- nitrogen atom bound to the bare copper(111) surface, coverage 1.14 per nm²: RPBE shortest bond from adsorbate N to surface Cu 1.85 Å